Calculated properties

[ωB97M-V//r2SCAN+rVV10] bare bixbyite In2O3(111), reaction In* + 3 HCl(g) + 2 PEt3(g) → In vacancy holding 3 H + InCl3(PEt3)2(g) at a top In atom (originally bonded to 5 O), 1.78 nm² cell (remark: not checked against measurements): overall reaction energy per atom removed = -3.97 eV
[HSE06 hybrid DFT] zinc blende GeSi (F-43m), tantalum interstitial (Ta_i) (remark: a lower state may be missing; spin-orbit coupling matters here, and is left out; less sure for a partly filled d or f shell; this method missed its lab check): transition level above valence band (+1/0) = 0.51 eV, transition level below conduction band (+1/0) = 0.58 eV, transition level above valence band (0/-1) = 0.97 eV, transition level below conduction band (0/-1) = 0.13 eV
[HSE06 hybrid DFT] C (Fd-3m), Cu on C's site, charge -2, spin 1/2, about Cs symmetry, nucleus: Cu with 6 C at 1.78 to 2.49 Å, part of the defect and with the most spin: net spin on the atom (in its Voronoi cell) = 0.399 electrons, net s spin on the atom (in its PAW sphere) = 0.001 electrons, net p spin on the atom (in its PAW sphere) = 0.061 electrons, net d spin on the atom (in its PAW sphere) = 0.303 electrons
[ωB97X-D3(BJ)] gaseous GaMe2(CH2SiMe3)⁻, doublet, anion of: dimethyl(trimethylsilylmethyl)gallium (remark: the ion is at best metastable): Hirshfeld charge on the Ga atom = 0.06 e, Hirshfeld charge on each methyl ligand = -0.33 e, Hirshfeld charge on the trimethylsilylmethyl ligand = -0.41 e, Hirshfeld spin population on the Ga atom = 0.72, Hirshfeld spin population on each methyl ligand = 0.09, Hirshfeld spin population on the trimethylsilylmethyl ligand = 0.10
[HSE06-D3(BJ)//r2SCAN+rVV10] amorphous Si3N4 with 4.3 NH2 and 4.3 NH per nm², carrying the product of Mo(C6H6)2 → Mo(C6H6)* + C6H6, reaction Mo(C6H6)* + H2 → MoH(C6H6·H)*, in-plane cell area 1.16 nm² (remark: not checked against measurements; a lower path may exist; includes a rearrangement of the surface; its edge-sharing tetrahedra may be unusually reactive; one patch of a glass that a learned potential made; the adsorbed molecule has a nearly broken bond; the precursor's own reaction is doubtful; the slab has a lower form): activation barrier (from the adsorbed state) = 0.83 eV
[rev-vdW-DF2] individual tungsten atom adsorbed on Si(111) whose outermost atoms are each terminated by one chlorine atom (remark: the same calculation in r2SCAN+rVV10 missed its lab check on barriers; assumes that the spin changes freely along the path): hopping diffusion barrier in the easiest direction = 1.977 eV
[HSE06 ΔSCF on r2SCAN+rVV10 geometries] a-InGaZnO4 functionalized with OH at 6.9 groups/nm², C atom (bonded to H, O and 2 C) of intact adsorbed iPrOH, adsorbate coverage of 0.86 per nm² (remark: its lab check passed, but had no case like this; one small patch, and a learned potential made the glass; the surface is metastable, as it has a lower form): core-level C 1s binding energy (from the vacuum level of the adsorbate-free surface, calibrated to one measured line) = 291.89 eV
[HSE06 on r2SCAN+rVV10 geometries] superlattice of alternating (001) layers of perovskite SrTiO3 and CaHfO3, repeated bilayer of 1 and 1 cation planes, free of stress, monoclinic space group Pc (remark: not checked against measurements): calculated band gap = 4.34 eV
[HSE06 (partly with r2SCAN force constants) + T-matrix and Boltzmann transport] 4H-SiC (P63mc), V on Si's site, 4H polytype, quasi-cubic (k) Si site, charge -1, 2 unpaired electrons, no free-carrier scattering, 1e20 defects/cm³, averaged over directions (remark: the same calculation in r2SCAN missed its lab check on dopants that give free carriers; the defect's scattering is probably a little low; leaves out scattering by the defect's spin or reorientation; from a small supercell, whose images affect the defect strongly): reduction of the lattice thermal conductivity at 300 K = 50 %, added thermal resistivity at 300 K = 2.2 m K/kW
[TASK] an O vacancy near the interface of Al2O3 on GaN(0001), 1.7 Å into the amorphous Al2O3 from interface 2, the N face, (000-1), of GaN against Al2O3, at a site bonded to 3 Al (remark: one site in one model; the defect moves or rebonds away from this site; a lower structure may be missing; the same calculation in HSE06 missed its lab check): transition level above valence band of GaN (+2/0) = 1.81 eV
[r2SCAN+rVV10] AlMe3 adsorbed on Pt(111), with a quarter layer of O in fcc hollows (2×2), molecular adsorbate, areal density 0.94 nm⁻² (remark: at best metastable, as a reacted form is lower in r2SCAN+rVV10): net Bader charge on the adsorbate = 0.09 e, work function change on adsorption = -0.05 eV
[r2SCAN meta-GGA] chlorine substituting for oxygen in amorphous indium gallium zinc oxide (In:Ga:Zn = 4:1:1), fourfold O site in the pristine host with Zn at 1.96 Å and In at 2.09, 2.14 and 2.20 Å, E_F = E_C, ½Cl2 and ½O2 as references (remark: a learned potential made the glass; not checked against measurements; one site in one model; the ion has left its site, so it's more like an interstitial near a neutral vacancy; includes a lasting rearrangement of the glass): formation energy (charge -1) = 3.98 eV
[r2SCAN+rVV10] single Hf atom on freestanding pristine monolayer 1T-PtSe2 (remark: this method missed its lab check): binding energy (at its deepest site, against the free atom, positive if bound) = 7.87 eV, energy relative to bulk Hf (at its deepest site) = -1.18 eV
[rev-vdW-DF2] Ni/Si-terminated NiSi(111) with F in a subsurface interstitial position, axes b < a < c, the most weakly bound atom of an adsorbed layer of 5.2 F atoms/nm² (4 per cell), with the others left on the surface, most stable site 2.15 to 4.3 Å deep: vibrational frequency of F in the fixed host (lowest of three modes) = 162 cm⁻¹, vibrational frequency of F in the fixed host (middle of three modes) = 263 cm⁻¹, vibrational frequency of F in the fixed host (highest of three modes) = 493 cm⁻¹
[optB86b-vdW on r2SCAN geometries] titanium trialuminide (I4/mmm), gold incorporated on the titanium sublattice (Au_Ti) (remark: not checked against measurements): solution energy (against bulk Au and bulk Ti) = 1.52 eV
[RPBE] a single Mo adatom on Cu(111) with Ir in a quarter of its top layer (remark: the same calculation in r2SCAN+rVV10 missed its lab check on metal adatoms; the adatom is metastable, as it's lower once it enters or rearranges the surface; the added element's arrangement is assumed): adsorption energy from the free atom (negative if bound) = -3.095 eV
[r2SCAN meta-GGA] amorphous 4:2:3 indium-gallium-zinc oxide, O atom (bonded to 1 In, 1 Ga and 2 Zn; 2.86 Å from the defect) at interstitial H (charge -1; as H on metal; nearest metals In at 2.0 Å, In at 2.0 Å, In at 2.3 Å, Zn at 3.0 Å and Zn at 3.0 Å) (remark: not checked against measurements; a learned potential made the glass; usually not the lowest form at this charge; includes a lasting rearrangement of the glass; without the cell's charged background, about 0.2 eV higher per unit of positive charge; with the core hole its sign may differ): initial-state O 1s binding-energy shift (relative to its element's mean in the defect-free film) = 0.22 eV, initial-state O 1s binding-energy shift (relative to the same atom without the defect) = 0.16 eV
[rev-vdW-DF2] interstitial nitrogen in the subsurface region of stepped Mo(321), N coverage of 1.8 atoms/nm², most favorable site at most 2.15 Å beneath the surface (remark: this method missed its lab check on pure metals): absorption energy (N taken from gaseous NH3 minus 3/2 H2, negative if exothermic) = 0.69 eV, energy relative to N on the surface = 1.49 eV
[GGA-PBEsol] the coincidence interface of Ru(0001) with N-terminated TiN(111), matched at 16:13 surface cells, rotated by 13.9°, TiN strained by 0.3% and 0.3% (remark: not checked against measurements; an idealized interface; its electronic or magnetic state is unsure): work of cleaving inside the Ru, leaving its interfacial layer attached = 6.11 J/m²
[RPBE ΔSCF on r2SCAN+rVV10 geometries] Ru(0001)-(2×2) with 0.25 ML of O in hcp sites, C atom (bonded to 2 H, N and C; C-N 1.41 Å, C-C 1.51 Å) of intact adsorbed NEt3, adsorbate coverage of 0.99 per nm² (remark: its lab check passed, but had no case like this): core-level C 1s binding energy (from the Fermi level, calibrated to one measured line) = 285.14 eV
[r2SCAN meta-GGA] HZO (Pc), gallium–fluorine complex (Ga_Hf–F_O), ferroelectric orthorhombic phase with alternating (001) planes of Hf and Zr, q = 0, at the O site neighboring 2 Hf at 2.04–2.13 Å and 1 Zr at 2.17 Å (remark: such values missed their lab check, which had only other elements): initial-state Zr 3d binding-energy shift from the perfect crystal (one atom 2.8 Å from the defect's centre) = 0.09 eV, initial-state Zr 3d binding-energy shift from the perfect crystal (one atom 4.4 Å from the defect's centre) = -0.17 eV
[detailed balance with unit sticking on rev-vdW-DF2] Al(EtCp) adsorbed on Al/Ni-terminated NiAl(110) (remark: this method missed its lab check on binding energies): log10 of the desorption rate constant in s⁻¹ (200 °C) = -8.4, log10 of the desorption rate constant in s⁻¹ (300 °C) = -3.9, log10 of the desorption rate constant in s⁻¹ (400 °C) = -0.7
[binary-encounter-Bethe (BEB) theory on Hartree-Fock orbitals with an ωB97M-V threshold] gaseous Ti(NHMe)4, name: tetrakis(methylamido)titanium (remark: not checked against measurements; Hartree-Fock's electronic state may differ from DFT's): total electron-impact ionization cross section at 10 eV = 0.792 Å², total electron-impact ionization cross section at 12 eV = 1.97 Å², total electron-impact ionization cross section at 15 eV = 4.10 Å², total electron-impact ionization cross section at 20 eV = 9.28 Å², total electron-impact ionization cross section at 30 eV = 16.9 Å², total electron-impact ionization cross section at 50 eV = 23.4 Å²
[r2SCAN+rVV10] MFM capacitor at 0 V (ferroelectric: tetragonal P4mm BaTiO3 (001), both electrodes: Pt (001)), 17 cation layers, BaO-terminated, -1% biaxial strain, fcc Pt strained to match the film, abrupt interfaces, single domain (remark: not checked against measurements): out-of-plane zero-field polarization of the structure in the film's middle = 43.0 μC/cm², electric displacement field in the film's middle = 43.7 μC/cm², out-of-plane strain in the film's middle (relative to the bulk at the same in-plane lattice) = 0.5 %, mean out-of-plane polar cation-anion offset in the bulk = 0.17 Å